{"compound": "gas-phase reaction PbEt4 → PbHEt3 + C2H4", "method": "PBE0-D3(BJ)", "remark": "not checked against measurements", "reaction enthalpy at 298 K [kJ/mol]": 112.6, "reaction entropy at 298 K and 1 bar [J/(mol K)]": 132}
{"compound": "gas-phase insertion reaction of SiF2 with WF6 giving W(SiF3)F5", "method": "PBE0-D3(BJ)//ωB97X-D3(BJ)", "remark": "the same calculation in ωB97M-V missed its lab check on transition metals' reaction enthalpies", "reaction enthalpy at 298 K [kJ/mol]": -111.3}
{"compound": "gas-phase reaction MoOBr3 → MoBr3 + O", "method": "r2SCAN+rVV10//PBE0-D3(BJ)", "remark": "not checked against measurements", "reaction enthalpy at 298 K [kJ/mol]": 622.5}
{"compound": "gas-phase reaction TiH(NEtMe)3 → Ti(NEtMe)2 + HNEtMe", "method": "CCSD(T)//PBE0-D3(BJ)", "remark": "not checked against measurements", "reaction enthalpy at 298 K [kJ/mol]": 271.2}